Computed values

| formula | system | method | remark | adsorption energy (negative if bound) [eV] |
|---|---|---|---|---|
| NH2 adsorbed on Si(100)-(2×1), with one NH2 and one H on each dimer, and every NH2 on the same side of the row | not dissociated, surface concentration 0.85E14 cm-2 | RPBE-D3//r²SCAN+rVV10 | not checked against measurements; at best metastable, as a reacted form is lower in r2SCAN+rVV10; a bond of the surface opens | -1.73 |
| (allyl)(cyclopentadienyl)palladium adsorbed on α-cristobalite SiO2(101) with 4.9 single silanols per nm² | not dissociated, surface concentration 0.61E14 cm-2 | rev-vdW-DF2//r²SCAN+rVV10 | the same calculation in r2SCAN+rVV10 missed its lab check | -0.69 |